Simulation summary

trigonal GaAlAs2 in P-3m1, (11-20)-oriented surface, d_slab = 5.6 Å / PBEsol (remark: doubtful: the cell's symmetry or starting geometry may have kept it from a lower structure) / mean density of states in a window of roughly ±0.2 eV centred on EF 0.492 states/eV per atom
Pd2Ni in I4/mmm, (100) surface, 5.4 Å film / optB88-vdW / mean density of states in a window of roughly ±0.2 eV centred on EF 1.561 states/eV per atom / near-EF spin polarization -67.00 % / largest atomic spin magnetic moment 0.993 Bohr magnetons
Ta3C2 in R-3m, (11-20) surface, 6.2 Å film / PBEsol / mean density of states in a window of roughly ±0.2 eV centred on EF 0.717 states/eV per atom
rhombohedral CoPd2Ni in R3m, (11-20)-oriented surface, d_slab = 5.3 Å / r2SCAN / mean density of states in a window of roughly ±0.2 eV centred on EF 0.701 states/eV per atom / near-EF spin polarization -60.05 % / largest atomic spin magnetic moment 2.261 Bohr magnetons